Simulation summary

Task: estimate the HSE06 result for Au2RbCsO2 (Immm).
Answer: average bond length from Cs to its 4 closest atoms 3.045 Å